According to PBE+U, Fe2Bi3O7 (Cc) has a net spin moment of 0.08 μB/atom.
According to DFT-PBE, In2Fe2CSe (P4mm) has a DOS near EF (about ±0.2 eV) of 0.518 states/eV per atom.
At the PET-OMat-S (machine-learned potential) level, PtIrGe2 (Pmc2_1) (biaxial ε∥ = -1.6%, (001) plane) shows a strain energy Es of 5.867 meV atom⁻¹ and an average of the two in-plane principal stresses (tension taken as positive) of -3.628 GPa.
According to HSE06@PBE, ordered Mg0.75Zn0.25O (Pm-3m) (ε_[110] = +1%, uniaxial) has a computed energy gap of 3.93 eV.
At the revPBE level, MoRu2Al (Fm-3m) shows a DOS near EF (about ±0.2 eV) of 0.986 states/eV per atom and an avg. Fermi velocity vF of 2.319 10⁵ m/s.
According to DFT-PBE, α-quartz GeO2 (P3221) (+1% biaxial strain in the (10-10) plane) (remark: doubtful) has a hole effective mass mh* harmonically averaged over directions of 5.069 mₑ.
According to PET-OMat-S (machine-learned potential), a sheet of ZrSnSe4 (-2.4% biaxial strain in its plane) has a strain energy Es of 10.96 meV atom⁻¹ and a mean normal membrane stress (tension positive) of -1.803 N/m.
According to DFT-HSE06, Pb3SnO (Pm-3m) has a computed energy gap of 0.00 eV.
At the MACE-MPA-0 (machine-learned potential) level, Zr2NbCN2 (Cm) (ordering with Cm symmetry, 44% of pairs unlike) shows a formation energy from the elements of -0.94 eV per atom.
At the DFT-HSE06 level, Ba2SnPbO6 (I4/mmm) shows a computed energy gap of 0.68 eV.
At the DFT-PBEsol level, ordered HfGe0.5Si0.5O4 (I-4) (ε_[100] = +3%, uniaxial) shows a volume of 10.1 Å³/atom.
According to SevenNet-l3i5 (machine-learned potential), Na4SrCS (P-6m2) has a formation energy from the elements of 0.04 eV per atom.